Computed values

Formula & Space group & System & Method & Remark & Result \\
\hline
platinum diantimonide (PtSb$_{2}$) & P31m & keeping the PtBi$_{2}$ lattice & LAK & - & electronic density of states near the Fermi level (within about 0.4 eV) 0.403 states/eV per atom \\
Cu2InGaO5 & P63/mmc & - & PBE & - & electronic density of states near the Fermi level (within about 0.4 eV) 0.476 states/eV per atom; spin polarization near E$_{F}$ -54.37 %; largest atomic spin magnetic moment 0.591 μB \\
Mo$_{2}$CoNiP$_{2}$ & P$\bar{6}$2m & biaxial ε$_{∥}$ = +1%, (0001) plane & PBEsol & - & electronic density of states near the Fermi level (within about 0.4 eV) 0.687 states/eV per atom \\
NbMo$_{7}$N$_{8}$ & P3m1 & uniaxial [0001] strain of -2% & PBE & - & electronic density of states near the Fermi level (within about 0.4 eV) 0.428 states/eV per atom; ΔE vs. the undeformed cell 7.746 meV atom⁻¹; axial stress under uniaxial loading (tensile positive) -11.86 GPa \\
Cu$_{15}$Al$_{4}$ & P4/mmm & - & PBE+D3(BJ) & - & electronic density of states near the Fermi level (within about 0.4 eV) 0.294 states/eV per atom \\
NbZr3O8 & I4/mmm & - & PBE & doubtful & electronic density of states near the Fermi level (within about 0.4 eV) 0.338 states/eV per atom \\
TaW$_{2}$Mo$_{3}$N$_{6}$ & P3m1 & biaxial ε$_{∥}$ = -0.75%, (11$\bar{2}$0) plane & rSCAN & - & electronic density of states near the Fermi level (within about 0.4 eV) 0.653 states/eV per atom \\
Ti$_{8}$Si$_{5}$Ge$_{3}$ & Pm & biaxial ε$_{∥}$ = +2%, (001) plane & PBEsol & - & electronic density of states near the Fermi level (within about 0.4 eV) 0.623 states/eV per atom; ΔE vs. the undeformed cell 5.286 meV atom⁻¹; half-trace of the in-plane stress tensor (compression negative) 1.543 GPa \\